DFT results

According to HSE06 on r²SCAN geometries, a Zn atom (bonded to 4 O; 2.74 Å from the defect) at an O vacancy holding two H (charge +2; as one H on metal and a hydroxyl; the missing O was bonded to 2 In and 2 Zn; nearest metals In at 2.1 Å, Zn at 2.1 Å, Zn at 2.4 Å, In at 2.8 Å and Zn at 3.0 Å) in non-crystalline In-Zn oxide of metal composition In:Zn = 1:2 (remark: such values missed their lab check; a learned potential made the glass) has a ⁶⁷Zn quadrupole coupling constant (C_Q) of -19.6 MHz.